Simulation summary

TiSn3S7Se [Cm], neutral Se-on-Sn antisite (next to 6 S), 24-atom cell, from the pure elements by r2SCAN meta-GGA -> defect formation energy 2.4 eV
ferroelectric LiNbO3 [R3c], neutral Li-on-Nb antisite, 40-atom cell, from the pure elements by DFT (PBEsol) (remark: doubtful: it includes the strain energy of another functional's geometry) -> defect formation energy 12.6 eV
B27 SiTi, neutral silicon-site vacancy, Si-rich limit, 32-atom supercell by r2SCAN meta-GGA -> defect formation energy 2.9 eV
Ti2AlN [P63/mmc], neutral C interstitial, 32-atom cell, from the pure elements by DFT (PBE) -> defect formation energy 1.5 eV
monoclinic Al2GaN3 [No. 8], neutral oxygen at an interstitial site, 36-atom cell, chemical potentials of the pure elements by DFT-LDA (remark: doubtful: it includes the strain energy of another functional's geometry) -> defect formation energy 0.6 eV
ZrWSi [P31m], neutral Zr-on-W antisite, 27-atom cell, from the pure elements by MACE-MPA-0 (machine-learned potential) -> defect formation energy -0.1 eV
Rh, neutral helium at an interstitial site, 27-atom cell, chemical potentials of the pure elements by MACE-MPA-0 (machine-learned potential) -> defect formation energy 0.4 eV
NaVO2 [C2/m], neutral Na vacancy, under +1.5% of biaxial strain in the (001) plane ({0001} on the underlying hexagonal axes), 36-atom cell, from the pure elements by WC (remark: not the ground state; doubtful: it includes the strain energy of another functional's geometry) -> defect formation energy 0.7 eV
rhombohedral AlBiFe2O6 [No. 146], neutral bismuth-site vacancy, 40-atom cell, chemical potentials of the pure elements by r2SCAN+rVV10 (remark: doubtful: it includes the strain energy of another functional's geometry) -> defect formation energy 3.9 eV
hexagonal In2Na [No. 191], neutral boron at an interstitial site, Na-rich limit, 36-atom supercell by WC (remark: doubtful: it includes the strain energy of another functional's geometry) -> defect formation energy 2.1 eV
triclinic ordered Zr0.25Ti0.75O2 [No. 1], neutral oxygen-site vacancy (site 6 of 8), 24-atom cell, chemical potentials of the pure elements by DFT (PBE) -> defect formation energy 4.9 eV
cubic CdNa2Pb [No. 216], neutral lead on the cadmium site, 32-atom cell, chemical potentials of the pure elements by DFT (PBEsol) -> defect formation energy 0.3 eV
rhombohedral ordered Na0.5Li0.5NbO3 [No. 146], neutral lithium on the sodium site, 40-atom cell, chemical potentials of the pure elements by DFT (PBE) -> defect formation energy -0.3 eV
triclinic As3Ga2In [No. 1], neutral gallium self-interstitial, 24-atom cell, chemical potentials of the pure elements by DFT (PBEsol) (remark: doubtful) -> defect formation energy 2.1 eV
ordered BiSbSe1.5Te1.5, neutral tellurium on the selenium site (next to 3 Bi and 3 Sb) in a sheet, 20-atom cell, chemical potentials of the pure elements by DFT (PBE) -> defect formation energy 0.3 eV
tetragonal CdHgS4Sn [No. 82], neutral tin on the mercury site, 35-atom cell, chemical potentials of the pure elements by DFT (PBEsol) -> defect formation energy 0.4 eV
monoclinic B4CoFe2Ni [No. 6], neutral iron on the nickel site, 32-atom cell, chemical potentials of the pure elements by DFT (PBE) -> defect formation energy 0.0 eV
monoclinic ordered CdS0.6Se0.4 [No. 8], neutral cadmium-site vacancy (site 1 of 5), 30-atom cell, chemical potentials of the pure elements by PET-OMat-S+D3(BJ) (machine-learned potential) -> defect formation energy 3.6 eV
MgLuIn3Ga3 [P-4m2], neutral Mg-on-Ga antisite (next to 2 Ga, 6 In, 2 Lu and 2 Mg), 32-atom cell, from the pure elements by PET-MAD-S 1.6 (machine-learned potential) -> defect formation energy -0.3 eV
Al8P4Sb3As [R3m], neutral Sb vacancy, 32-atom cell, from the pure elements by PET-OMat-S (machine-learned potential) -> defect formation energy 2.7 eV
triclinic ordered Sb2Se0.5Te2.5 [No. 2], neutral tellurium-site vacancy (site 1 of 3), 30-atom cell, chemical potentials of the pure elements by PBE+D3(BJ) -> defect formation energy 1.5 eV
monoclinic ordered Ba0.5Sr0.5Rh2Ge2 [No. 12], neutral germanium-site vacancy (site 2 of 2), 30-atom cell, chemical potentials of the pure elements by WC (remark: doubtful: it includes the strain energy of another functional's geometry) -> defect formation energy 2.9 eV
rhombohedral ordered LiCl0.5Br0.5 [No. 166], neutral lithium-site vacancy, 28-atom cell, chemical potentials of the pure elements by PET-OMat-S (machine-learned potential) -> defect formation energy 3.6 eV
tetragonal HfN3NbZr [No. 107], neutral niobium-site vacancy, 30-atom cell, chemical potentials of the pure elements by r2SCAN meta-GGA -> defect formation energy 0.0 eV